## N on O's site in amorphous InGaZnO4 of low density (4.75 g/cm³), at an O site originally bonded to Ga at 1.84 Å, Ga at 2.02 Å, In at 2.25 Å, Zn at 2.35 Å
HSE06 (relaxed in HSE06) results
remark: a learned potential made the glass; not checked against measurements, and a related check on crystals missed; the RPA puts such levels lower in energy; one site in one model
transition level ε(+/-) measured down from the CBM: 0.95 eV